DFT results

Compound & Method & Remark & Electron barrier [eV] & Hole barrier [eV] \\
\hline
TaN(10-10) (P-62m) on a BeTe(110) substrate & r2SCAN+rVV10 with HSE06 band edges & this method failed a lab check: a barrier's change between two metals on one substrate & 2.02 & 0.363 \\
MgB₂(10-11) on a MgTe(10-10) substrate & r2SCAN+rVV10 with HSE06 band edges & this method failed a lab check: a barrier's change between two metals on one substrate & 1.36 & 1.76 \\
Zr₂InN(0001) on a KTaO₃(100) substrate & r2SCAN+rVV10 with HSE06 band edges & this method failed a lab check: a barrier's change between two metals on one substrate & -0.155 & 3.59 \\
Cmcm YGe3(001) on Fm-3m MgO(100) & r2SCAN+rVV10 with HSE06 band edges & this method failed a lab check: a barrier's change between two metals on one substrate & 3.33 & 3.37 \\
IrGe(001) on an AlGaN₂(100) [wurtzite (11-20)] substrate & r2SCAN+rVV10 with HSE06 band edges & this method failed a lab check: a barrier's change between two metals on one substrate & 2.04 & 2.35 \\
WSi₂/BeTe(110) Schottky junction & r2SCAN with HSE06 band edges & this method failed a lab check: a barrier's change between two contacts on one III–V crystal; this method failed a lab check: a barrier's change between two nitrides or other such compounds on Si or Ge & 1.75 & 0.657 \\
monolayer MoSSe (Se side down) on graphite & r2SCAN+rVV10 with HSE06 band edges & this method failed a lab check: a barrier's change between two contacts, against spectra & 0.890 & 1.06 \\
1T-TaSe₂/1L-MoSe₂ junction & r2SCAN+rVV10 with HSE06 band edges & this method failed a lab check: a barrier's change between two contacts, against spectra & 1.09 & 0.716 \\